DFT results

Mg<sub>3</sub>HgSe<sub>4</sub> (Pmm2), in the unit cell of Cd<sub>3</sub>HgSe<sub>4</sub> by r2SCAN → K<sub>0</sub> 36 GPa
BaIr2Ga5 (Immm), on the lattice of BaNi2Ga5 by r2SCAN → K<sub>0</sub> 105 GPa
CaSc2Pt3 (P4/mmm) by MACE-MPA-0 (machine-learned potential) → K<sub>0</sub> 92 GPa
CaCoCuSi<sub>2</sub> (I-4m2) by HSE06 (remark: doubtful: a missing or small moment may come from starting with too little spin, or none) → K<sub>0</sub> 112 GPa
InAl<sub>2</sub> (I4/mmm) by PBEsol → K<sub>0</sub> 61 GPa
PbSiGe<sub>2</sub> (Amm2) by PET-OMat-S (machine-learned potential) → K<sub>0</sub> 49 GPa
Ag4Al5 (P-1) by MACE-MPA-0 (machine-learned potential) → K<sub>0</sub> 79 GPa
TiCo<sub>3</sub>B<sub>2</sub> (P6/mmm) by PET-OMat-S (machine-learned potential) → K<sub>0</sub> 251 GPa
D022 trinickel aluminide by HSE03 → K<sub>0</sub> 191 GPa; vs lab value: Ni3Al (L1_2, Pm-3m): bulk modulus 179.3 GPa
SnPd<sub>2</sub>Cu (P4/mmm) by LDA → K<sub>0</sub> 183 GPa
Ti<sub>4</sub>InSnC<sub>2</sub> (P-6m2) by HSE06 → K<sub>0</sub> 148 GPa
Ti<sub>3</sub>VC<sub>3</sub>N (R3m) by PET-MAD-S 1.6 (machine-learned potential) → K<sub>0</sub> 251 GPa
VPtGa (P63/mmc) by r2SCAN (remark: not the ground state; doubtful) → K<sub>0</sub> 202 GPa
MnCo<sub>3</sub>Te<sub>2</sub>Se<sub>2</sub> (Cmm2) by PBEsol → K<sub>0</sub> 61 GPa
Lu<sub>4</sub>NO<sub>3</sub> (Pm-3m), in the unit cell of Sc<sub>4</sub>NO<sub>3</sub> by PBEsol → K<sub>0</sub> 341 GPa
TiNiCu<sub>4</sub>Al<sub>2</sub> (Pmmm) by EAM (force field) → K<sub>0</sub> 79 GPa
In<sub>2</sub>Ga<sub>5</sub>PAs<sub>6</sub> (R3m) by PET-OMAD-S (machine-learned potential) → K<sub>0</sub> 61 GPa
Cs<sub>2</sub>AgGeBr<sub>5</sub>Cl (I4mm) by HSE06 → K<sub>0</sub> 24 GPa
Pb<sub>3</sub>SSe<sub>2</sub> (C2/m), ordered C2/m structure by PET-OMAD-S (machine-learned potential) → K<sub>0</sub> 49 GPa
Cd<sub>6</sub>S<sub>2</sub>SeTe<sub>3</sub> (P3m1) by SevenNet-l3i5 (machine-learned potential) → K<sub>0</sub> 39 GPa
NiAuIn (Imma) by SevenNet-0 (machine-learned potential) (remark: doubtful: it relaxed to a cell whose proportions differ from the given one's by over 8%) → K<sub>0</sub> 100 GPa
Al<sub>3</sub>In<sub>3</sub>N<sub>3</sub>P<sub>2</sub>As (P1) by PET-OMat-S (machine-learned potential) → K<sub>0</sub> 78 GPa
Cu<sub>2</sub>Al (I4/mmm) by r2SCAN → K<sub>0</sub> 147 GPa
HfNi7 (P-6m2) by r2SCAN → K<sub>0</sub> 200 GPa
Ru<sub>6</sub>Zn<sub>5</sub>P (Immm) by PBEsol → K<sub>0</sub> 204 GPa
TaW2 (P63/mmc) by PBEsol → K<sub>0</sub> 269 GPa
RuNi<sub>6</sub>Cu (P4/mmm) by PBEsol → K<sub>0</sub> 236 GPa
ZrPt2 (Immm) by PBEsol → K<sub>0</sub> 206 GPa
HfTiS<sub>2</sub>Se<sub>2</sub> (P2/m) by r2SCAN+D3(BJ) → K<sub>0</sub> 39 GPa
Pt<sub>5</sub>Cu (Cmmm) by MEAM (force field) → K<sub>0</sub> 255 GPa
Mg<sub>4</sub>Te<sub>2</sub>I<sub>3</sub>Br (Cm) by PET-OMat-S+D3(BJ) (machine-learned potential) → K<sub>0</sub> 24 GPa
TiPdGe (P-6m2) by PBEsol → K<sub>0</sub> 164 GPa